Calculated properties

Formula & Symmetry & Case & Method & Outer atoms move out from slab middle (N) [Å] & Outer atoms move out from slab middle (Zn) [Å] \\
\hline
TaInZn2N4(120) slab & Pmn2_1, no. 31 & terminated by ZnN over In, N and ZnN & r2SCAN meta-GGA & 0.00 & -0.28 \\